Calculated properties

Crystal & Symmetry & Case & Method & Remark & Result \\
\hline
V₄AuAlC₂ & #187 & - & r2SCAN meta-GGA & - & electronic density of states near the Fermi level (within about 0.2 eV) 0.496 states/eV per atom \\
CaPdBi & F-43m & - & MS-PBEl & - & electronic density of states near the Fermi level (within about 0.2 eV) 0.684 states/eV per atom; average electron speed at the Fermi level 4.945 10⁵ m/s \\
Zr₆ZnN & #2 & Zr-site Bi (13-fold site), substitution level 1/18 & PET-MAD-S 1.6 (machine-learned potential) & - & energy of substitution 0.0 eV \\
InSbTe₂ (101̄0) & #166 & slab thickness = 5.1 Å & HISS & doubtful: it includes the strain energy of another functional's geometry & surface energy γ 0.2 J/m2 \\
Ba4N2FBr & R-3m & P substituting for N, 1 in 8 & HSE06 hybrid DFT & - & calculated widest band gap in the vicinity of the Fermi level 1.847 eV; calculated energy gap between occupied and unoccupied states 1.847 eV \\
In₃Cu₂Co₂Sb₃ & #156 & - & MACE-MPA-0 (machine-learned potential) & - & K0 71 GPa \\
HfSe₃ & #11 & sheet, layer number N = 1 & HSE06+D3 & - & calculated lowest direct band-gap energy E_dir 1.389 eV \\
Li₂EuGeS₄ (100) & #121 & slab thickness = 13.0 Å & HSE06 hybrid DFT & doubtful: it includes the strain energy of another functional's geometry & surface energy γ 0.4 J/m2 \\